First-principles data

rhombohedral YOF (R-3m), Li on Y's site; DFT-HSE06 (remark: this charge state isn't settled); distance from the Li atom to its nearest neighbour, F (charge +1) 1.96 Å; displacement of the Li atom from the lattice site (charge +1) 0.80 Å; distance from the Li atom to its nearest neighbour, O (charge 0) 1.95 Å; displacement of the Li atom from the lattice site (charge 0) 0.47 Å
α-AlF3 (R-3c), Li on Al's site; DFT-HSE06 (remark: this charge state isn't settled); distance from the Li atom to its nearest neighbour, F (charge +1) 1.80 Å; displacement of the Li atom from the lattice site (charge +1) 0.10 Å; distance from the Li atom to its nearest neighbour, F (charge 0) 1.76 Å; displacement of the Li atom from the lattice site (charge 0) 0.35 Å; distance from the Li atom to its nearest neighbour, F (charge -1) 1.77 Å; displacement of the Li atom from the lattice site (charge -1) 0.31 Å